Computed values

Crystal & Symmetry & Method & Layer exfoliation energy [meV/Å^2] & Exfoliation energy per atom [meV per atom] & Single-layer electronic density of states at the Fermi energy [per eV per atom] & Monolayer WF [eV] & Monolayer thickness between outermost atomic centers [Å] \\
\hline
SrCa2Ni & No. 63 & r2SCAN+rVV10 & 56.8 & 279 & 0.76 & 2.77 & 4.61 \\